According to r2SCAN+rVV10 with HSE06 band edges, the LiCl (100)/SrCO$_3$ (101) heterointerface has a VBM of LiCl relative to SrCO$_3$ of -0.318 eV and a CBM of LiCl relative to SrCO$_3$ of 1.17 eV.
According to r2SCAN+rVV10, the MgF$_2$ (101)/SnO$_2$ (101) interface, lattice match 2 has a separation work of 2.50 J/m2, a shortest distance across the interface of 1.99 Å and an interface dipole Δ of -0.976 eV.
At the r2SCAN+rVV10 level, the cubic ZrO$_2$ (111)/hexagonal MoS$_2$ (0001) interface shows a separation work of 0.365 J/m2, a shortest distance across the interface of 3.02 Å and an interface dipole Δ of -0.0239 eV.
At the r2SCAN+rVV10 level, Fm-3m CaF2(110) on P63/m LaBr3(11-20), fit 2 shows a separation work of 0.171 J/m2, a shortest distance across the interface of 2.99 Å and an interface dipole Δ of 0.0765 eV.
At the r2SCAN+rVV10 level, rhombohedral Ba$_3$BrN$_2$Th (space group R3m) shows a crystallographic density D$_x$ of 6.23 g/cm³, a formation energy with respect to competing phases of 213 meV/atom, an atomisation energy per atom of 4.63 eV/atom and a total density of states (TDOS) at E$_F$ of 0.13 per eV per atom.
According to r2SCAN+rVV10 with HSE06 band edges, the NaCl (100)/NaScO$_2$ (10$\bar{1}$4) heterointerface has a VBM of NaCl relative to NaScO$_2$ of -1.28 eV and a CBM of NaCl relative to NaScO$_2$ of -0.379 eV.
At the r²SCAN level, NbW9 (space group P2/m) shows a net magnetization of 0.00 μ_B/atom.
According to r2SCAN+rVV10, the Pt$_2$Si (100)/CaS (100) interface has a shortest distance across the interface of 2.48 Å and an interface dipole Δ of 2.21 eV.
At the PBEsol level, a (021)-oriented orthorhombic PZr$_3$ surface (space group Pnma) shows an E$_{surf}$ of 2.00 J/m2.
At the r2SCAN+rVV10 level, the LiCl (100)/KInTe$_2$ (100) interface, lattice match 2 shows a separation work of 0.174 J/m2, a shortest distance across the interface of 3.05 Å and an interface dipole Δ of -0.182 eV.
According to r2SCAN+rVV10, the α-W (110)/Pt$_2$Ge$_3$ (100) interface has a separation work of 4.03 J/m2, a shortest distance across the interface of 2.49 Å and a work function difference (W minus Pt$_2$Ge$_3$) of 0.261 eV.
At the r2SCAN+rVV10 level, the LaSeF (0001)/WS$_2$ (0001) interface shows a separation work of 0.206 J/m2, a shortest distance across the interface of 2.81 Å and an interface dipole Δ of 0.0608 eV.
According to r2SCAN+rVV10 with HSE06 band edges, P63mc CdSe(0001)A on P-3m1 Ge2Sb2Te5(0001), fit 2 has a VBM of CdSe relative to Ge$_2$Sb$_2$Te$_5$ of -0.511 eV and a CBM of CdSe relative to Ge$_2$Sb$_2$Te$_5$ of 0.614 eV.
According to r2SCAN+rVV10, the Ge (110)/OsSi (110) interface has a separation work of 2.44 J/m2, a shortest distance across the interface of 2.30 Å and an interface dipole Δ of -0.698 eV.
At the r2SCAN+rVV10 level, the BaTe (100)/YN (100) interface shows a separation work of 0.470 J/m2, a shortest distance across the interface of 3.33 Å and an interface dipole Δ of -0.0269 eV.
At the r2SCAN+rVV10 level, the Cu (111)/SrCl$_2$ (111) interface shows a shortest distance across the interface of 2.50 Å and an interface dipole Δ of 0.755 eV.
At the r2SCAN+rVV10 level, the Pd$_5$B$_2$ (100)/4H SiC (11$\bar{2}$0) interface (remark: this method failed a lab check: work of separation) shows a separation work of 2.86 J/m2.
According to r2SCAN+rVV10, F-43m ZnTe(110) on F-43m InAs(110) has a separation work of 1.11 J/m2, a shortest distance across the interface of 2.42 Å and an interface dipole Δ of 0.0911 eV.
According to r²SCAN, NaSi2N3 (space group P61) has a crystallographic density D$_x$ of 3.24 g/cm³, a formation energy with respect to competing phases of 128 meV/atom and an atomisation energy per atom of 5.22 eV/atom.
According to r2SCAN+rVV10, the Cr$_3$C$_2$ (001)/BaSnO$_3$ (110) interface (remark: this method failed a lab check: work of separation) has a separation work of 2.93 J/m2.
According to r2SCAN+rVV10 with HSE06 band edges, Ag$_2$F (10$\bar{1}$0)/Cu$_3$TaS$_4$ (110) (remark: this method failed a lab check: a barrier's change between two metals on one substrate) has a barrier height Φ$_{Bn}$ of 1.27 eV and a barrier height Φ$_{Bp}$ of 1.58 eV.
At the HSE06 with spin–orbit coupling level, Zn$_{0.4375}$Cd$_{0.5625}$Se/Hg$_{0.5625}$Cd$_{0.4375}$S grown on InP(110) shows a CBM of Hg$_{0.5625}$Cd$_{0.4375}$S relative to Zn$_{0.4375}$Cd$_{0.5625}$Se of -0.769 eV, a VBM of Zn$_{0.4375}$Cd$_{0.5625}$Se relative to Hg$_{0.5625}$Cd$_{0.4375}$S of 0.129 eV, a calculated E$_g$(Zn$_{0.4375}$Cd$_{0.5625}$Se) of 1.68 eV and a calculated E$_g$(Hg$_{0.5625}$Cd$_{0.4375}$S) of 1.04 eV.
At the r²SCAN level, monoclinic AsBeK (space group C2/m) shows a formation energy from the elements of -0.56 eV/atom.
At the r2SCAN+rVV10 level, the Al (100)/Mg$_2$PN$_3$ (100) interface (remark: this method failed a lab check: work of separation) shows a separation work of 1.26 J/m2.